First-principles data

* BO₄₈H₁₆N₁₅Xe₁₆F₃₂ (Cm): r²SCAN+D4 mean atomic volume 14.6 A^3/atom